Relaxed structures from a DFT study of O2 adsorbed on a free monolayer of MoSe2

They can include metastable forms and reference structures, such as a clean host or a free molecule. Learned potentials proposed many of the starting structures, and made any amorphous part.

A slab (Mo16O2Se32, net moment 2 μB), relaxed in r2SCAN+rVV10 with the first atom held:
50
Lattice="13.2216 0 0 -6.6108 11.4502 0 0 0 20" pbc="T T F"
Se 1.653 0.954 5
Se 4.958 0.955 5
Se 8.263 0.955 5.001
Se 11.568 0.954 5
Se 0 3.818 4.999
Se 3.306 3.817 5
Se 6.611 3.817 5.001
Se 9.916 3.817 5
Se -1.652 6.679 4.999
Se 1.653 6.68 5.001
Se 4.958 6.68 5.001
Se 8.263 6.679 5
Se -3.306 9.542 5
Se 0 9.542 5
Se 3.306 9.542 5.001
Se 6.611 9.543 5.001
Mo -0.001 1.909 6.655
Mo 3.306 1.909 6.656
Mo 6.61 1.908 6.658
Mo 9.916 1.909 6.657
Mo -1.653 4.771 6.656
Mo 1.653 4.771 6.657
Mo 4.958 4.771 6.657
Mo 8.263 4.771 6.657
Mo -3.305 7.633 6.655
Mo 0 7.634 6.657
Mo 3.306 7.634 6.657
Mo 6.611 7.634 6.658
Mo -4.958 10.496 6.658
Mo -1.652 10.496 6.656
Mo 1.653 10.496 6.657
Mo 4.958 10.497 6.658
Se 1.651 0.957 8.311
Se 4.957 0.954 8.314
Se 8.263 0.955 8.314
Se 11.569 0.955 8.313
Se 0 3.817 8.312
Se 3.305 3.817 8.313
Se 6.611 3.817 8.314
Se 9.916 3.817 8.313
Se -1.653 6.679 8.312
Se 1.652 6.679 8.313
Se 4.958 6.68 8.314
Se 8.264 6.68 8.314
Se -3.304 9.54 8.311
Se 0 9.542 8.313
Se 3.306 9.542 8.314
Se 6.611 9.542 8.315
O -4.858 10.546 11.435
O -3.819 11.156 11.491

A slab (Mo16O2Se32, net moment 2 μB), relaxed in r2SCAN+rVV10 with the first atom held:
50
Lattice="13.2216 0 0 -6.6108 11.4502 0 0 0 20" pbc="T T F"
Se 1.653 0.954 5
Se 4.958 0.955 5
Se 8.263 0.955 5.001
Se 11.568 0.954 5
Se 0 3.818 4.999
Se 3.306 3.817 5
Se 6.611 3.817 5.001
Se 9.916 3.817 5
Se -1.652 6.679 4.999
Se 1.653 6.68 5
Se 4.959 6.68 5.001
Se 8.263 6.679 5
Se -3.305 9.542 5
Se 0.001 9.542 5
Se 3.306 9.542 5.001
Se 6.612 9.542 5.001
Mo -0.001 1.909 6.655
Mo 3.306 1.909 6.656
Mo 6.611 1.908 6.657
Mo 9.916 1.909 6.657
Mo -1.652 4.771 6.656
Mo 1.653 4.771 6.656
Mo 4.958 4.771 6.657
Mo 8.264 4.771 6.657
Mo -3.305 7.633 6.655
Mo 0 7.634 6.656
Mo 3.306 7.634 6.657
Mo 6.611 7.634 6.657
Mo -4.958 10.496 6.658
Mo -1.652 10.496 6.656
Mo 1.653 10.496 6.657
Mo 4.959 10.497 6.657
Se 1.652 0.957 8.311
Se 4.957 0.954 8.314
Se 8.264 0.955 8.314
Se 11.57 0.955 8.313
Se 0 3.817 8.312
Se 3.305 3.817 8.313
Se 6.611 3.817 8.314
Se 9.917 3.817 8.313
Se -1.653 6.679 8.312
Se 1.653 6.679 8.313
Se 4.959 6.68 8.314
Se 8.264 6.68 8.313
Se -3.304 9.54 8.311
Se 0 9.542 8.313
Se 3.306 9.542 8.314
Se 6.611 9.542 8.315
O -4.882 10.545 11.436
O -3.84 11.148 11.484

A slab (Mo16O2Se32, net moment 2 μB), relaxed in r2SCAN+rVV10 with the first atom held:
50
Lattice="13.2216 0 0 -6.6108 11.4502 0 0 0 20" pbc="T T F"
Se 1.653 0.954 5
Se 0.014 3.819 4.784
Se 4.973 0.955 5.016
Se 8.278 0.956 5.015
Se 11.599 0.955 4.996
Se 3.317 3.832 4.998
Se 6.626 3.826 5.026
Se 9.937 3.833 4.996
Se -1.648 6.67 5
Se 1.677 6.672 4.997
Se 4.98 6.686 5.026
Se 8.277 6.686 5.027
Se -3.297 9.541 5.032
Se 0.014 9.545 5.016
Se 3.326 9.542 5.026
Se 6.629 9.541 5.028
Mo 0.014 2.029 6.589
Mo -1.536 4.713 6.589
Mo 1.565 4.715 6.586
Mo 3.303 1.92 6.653
Mo 6.625 1.914 6.675
Mo 9.949 1.921 6.651
Mo 4.961 4.78 6.675
Mo 8.295 4.778 6.674
Mo -3.286 7.62 6.681
Mo 0.014 7.616 6.653
Mo 3.32 7.622 6.675
Mo 6.628 7.637 6.69
Mo -4.955 10.51 6.681
Mo -1.641 10.497 6.678
Mo 1.67 10.497 6.675
Mo 4.985 10.51 6.674
O 0.016 3.82 7.606
Se 1.613 1.033 8.301
Se 4.956 0.968 8.322
Se 8.298 0.968 8.32
Se 11.634 1.028 8.297
Se 3.234 3.829 8.295
Se 6.628 3.822 8.33
Se 10.017 3.828 8.297
Se -1.599 6.596 8.301
Se 1.633 6.602 8.295
Se 4.965 6.677 8.341
Se 8.289 6.674 8.343
Se -3.293 9.543 8.335
Se 0.016 9.524 8.322
Se 3.324 9.545 8.33
Se 6.624 9.558 8.343
Se 0.392 4.022 10.634
O -1.043 3.219 10.661

A slab (Mo16O2Se32, net moment 2 μB), relaxed in r2SCAN+rVV10 with the first atom held:
50
Lattice="13.2216 0 0 -6.6108 11.4502 0 0 0 20" pbc="T T F"
Se 1.653 0.954 5
Se 4.959 0.954 4.999
Se 8.265 0.954 4.999
Se 11.57 0.954 5
Se 0.001 3.816 5
Se 3.305 3.817 4.999
Se 6.611 3.817 4.998
Se 9.917 3.816 4.999
Se -1.651 6.679 4.999
Se 1.653 6.679 5
Se 4.958 6.679 5
Se 8.264 6.679 4.998
Se -3.305 9.542 4.999
Se 0 9.542 5
Se 3.306 9.542 5
Se 6.611 9.542 5
Mo 0.001 1.908 6.657
Mo 3.306 1.909 6.656
Mo 6.612 1.909 6.654
Mo 9.917 1.908 6.656
Mo -1.652 4.771 6.656
Mo 1.653 4.771 6.656
Mo 4.959 4.771 6.655
Mo 8.264 4.771 6.655
Mo -3.305 7.632 6.654
Mo 0 7.634 6.657
Mo 3.306 7.633 6.656
Mo 6.611 7.633 6.656
Mo -4.958 10.496 6.656
Mo -1.652 10.496 6.657
Mo 1.653 10.496 6.656
Mo 4.959 10.496 6.656
Se 1.654 0.954 8.314
Se 4.96 0.957 8.31
Se 8.264 0.955 8.312
Se 11.57 0.954 8.313
Se 0.001 3.817 8.313
Se 3.306 3.817 8.312
Se 6.612 3.817 8.311
Se 9.916 3.817 8.312
Se -1.653 6.679 8.312
Se 1.653 6.679 8.313
Se 4.959 6.679 8.312
Se 8.264 6.679 8.311
Se -3.306 9.539 8.31
Se 0 9.542 8.314
Se 3.306 9.542 8.313
Se 6.612 9.541 8.312
O -1.76 10.557 11.453
O -2.799 11.17 11.472

A slab (Mo16O2Se32, net moment 2 μB), relaxed in r2SCAN+rVV10 with the first atom held:
50
Lattice="13.2216 0 0 -6.6108 11.4502 0 0 0 20" pbc="T T F"
Se 1.653 0.954 5
Se 0.015 3.819 4.789
Se 4.974 0.956 5.018
Se 8.277 0.956 5.018
Se 11.597 0.953 5
Se 3.317 3.833 5
Se 6.626 3.827 5.031
Se 9.935 3.833 5
Se -1.648 6.672 5
Se 1.677 6.671 5
Se 4.977 6.684 5.031
Se 8.274 6.684 5.031
Se -3.297 9.54 5.031
Se 0.015 9.545 5.018
Se 3.327 9.54 5.031
Se 6.626 9.54 5.031
Mo 0.015 2.026 6.59
Mo -1.539 4.716 6.59
Mo 1.568 4.716 6.59
Mo 3.303 1.921 6.654
Mo 6.626 1.914 6.678
Mo 9.949 1.921 6.654
Mo 4.958 4.778 6.68
Mo 8.293 4.778 6.68
Mo -3.287 7.62 6.68
Mo 0.015 7.615 6.654
Mo 3.317 7.62 6.68
Mo 6.626 7.636 6.694
Mo -4.955 10.509 6.68
Mo -1.641 10.497 6.678
Mo 1.67 10.497 6.678
Mo 4.985 10.509 6.68
O 0.015 3.819 7.612
Se 1.616 1.029 8.301
Se 4.955 0.967 8.324
Se 8.296 0.967 8.324
Se 11.635 1.029 8.302
Se 3.232 3.827 8.301
Se 6.626 3.821 8.335
Se 10.02 3.827 8.302
Se -1.6 6.601 8.302
Se 1.63 6.601 8.302
Se 4.962 6.676 8.346
Se 8.289 6.676 8.346
Se -3.293 9.543 8.335
Se 0.015 9.523 8.324
Se 3.322 9.543 8.335
Se 6.626 9.556 8.346
Se 0.029 3.786 10.432
O 0.04 3.764 12.077

A slab (Mo16O2Se32, net moment 2 μB), relaxed in r2SCAN+rVV10 with the first atom held:
50
Lattice="13.2216 0 0 -6.6108 11.4502 0 0 0 20" pbc="T T F"
Se 1.653 0.954 5
Se 0.016 3.819 4.786
Se 4.974 0.955 5.016
Se 8.277 0.955 5.014
Se 11.598 0.952 4.999
Se 3.315 3.833 4.997
Se 6.626 3.826 5.027
Se 9.935 3.833 4.999
Se -1.647 6.67 5
Se 1.678 6.669 4.999
Se 4.978 6.685 5.028
Se 8.275 6.685 5.03
Se -3.297 9.54 5.032
Se 0.015 9.544 5.016
Se 3.327 9.54 5.029
Se 6.627 9.54 5.03
Mo 0.015 2.03 6.589
Mo -1.534 4.713 6.588
Mo 1.567 4.714 6.592
Mo 3.304 1.923 6.652
Mo 6.626 1.913 6.675
Mo 9.947 1.919 6.651
Mo 4.958 4.777 6.676
Mo 8.291 4.779 6.678
Mo -3.287 7.619 6.681
Mo 0.017 7.614 6.652
Mo 3.316 7.619 6.678
Mo 6.626 7.636 6.692
Mo -4.956 10.511 6.682
Mo -1.64 10.497 6.678
Mo 1.671 10.496 6.676
Mo 4.985 10.507 6.679
O 0.015 3.819 7.609
Se 1.616 1.036 8.301
Se 4.955 0.968 8.322
Se 8.296 0.966 8.321
Se 11.635 1.029 8.297
Se 3.235 3.829 8.298
Se 6.624 3.821 8.332
Se 10.018 3.826 8.296
Se -1.597 6.597 8.3
Se 1.632 6.598 8.301
Se 4.961 6.673 8.343
Se 8.288 6.675 8.345
Se -3.292 9.543 8.335
Se 0.016 9.522 8.322
Se 3.322 9.541 8.333
Se 6.625 9.556 8.346
Se -0.47 3.658 10.683
O 1.076 4.216 10.715
